PBE0-D3(BJ)//ωB97X-D3(BJ) gives the gas-phase dissociation Mo(CO)5(NMe3) → Mo(CO)5 + NMe3 (remark: not checked against measurements) a bond dissociation energy at 0 K of 1.30 eV.
r2SCAN-D4//ωB97X-D3(BJ) gives the gas-phase dissociation PH(NEt2)2 → PH(NEt2) + NEt2 (remark: not checked against measurements) a bond dissociation energy at 0 K of 2.44 eV.
PBE0-D3(BJ)//ωB97X-D3(BJ) gives the gas-phase dissociation CoCp(C2Me2) → CoCp + MeC≡CMe (C2Me2: 2-butyne) (remark: not checked against measurements; a ground state's spin is unsure) a bond dissociation energy at 0 K of 2.09 eV.
B2GP-PLYP-D3(BJ)//ωB97X-D3(BJ) gives the gas-phase dissociation BH(tBu)2 → BH(tBu) + tBu (remark: not checked against measurements) a bond dissociation energy at 0 K of 3.89 eV.
PBE0-D3(BJ)//ωB97X-D3(BJ) predicts that the gas-phase dissociation CrO2(NMe2)2 → CrO(NMe2)2 + O (remark: not checked against measurements; the double hybrid and the other functionals disagree) has a bond dissociation energy at 0 K of 4.69 eV.
B2GP-PLYP-D3(BJ)//ωB97X-D3(BJ) predicts that the gas-phase dissociation W(CO)4(NCMe) → W(CO)4 + MeCN (NCMe: acetonitrile) (remark: not checked against measurements) has a bond dissociation energy at 0 K of 1.66 eV.
PBE0-D3(BJ)//ωB97X-D3(BJ) gives the gas-phase dissociation VCpF → VCp + F (remark: not checked against measurements) a bond dissociation energy at 0 K of 6.51 eV.
ωB97M-V//ωB97X-D3(BJ) gives the gas-phase dissociation MnCp(CO)2(NH3) → MnCp(CO)(NH3) + CO (remark: not checked against measurements; the double hybrid and the other functionals disagree; a ground state's spin is unsure) a bond dissociation energy at 0 K of 1.39 eV.
r2SCAN-D4//ωB97X-D3(BJ) predicts that the gas-phase dissociation P(NEtMe)2(OH) → P(NEtMe)2 + OH (remark: not checked against measurements) has a bond dissociation energy at 0 K of 3.94 eV.
CCSD(T)//ωB97X-D3(BJ) gives the gas-phase dissociation Pt(CO)2(CNMe) → Pt(CO)2 + CNMe (CNMe: methyl isocyanide) (remark: not checked against measurements) a bond dissociation energy at 0 K of 1.06 eV.
CCSD(T)//ωB97X-D3(BJ) gives the gas-phase reaction Ru(C3H5)(CO)₂ → Ru(CO)₂ + C3H5 (remark: not checked against measurements) a bond dissociation energy at 0 K of 3.13 eV.
B2GP-PLYP-D3(BJ)//ωB97X-D3(BJ) gives the gas-phase dissociation WHEt5 → WHEt4 + C2H5 (remark: not checked against measurements) a bond dissociation energy at 0 K of 1.64 eV.